Simulation summary

Task: estimate the PBE result for NbFePb2O6 [P4/mmm] (uniaxially strained by -1% along [001]) (remark: not the ground state).
Answer: volume 13.0 Å³/atom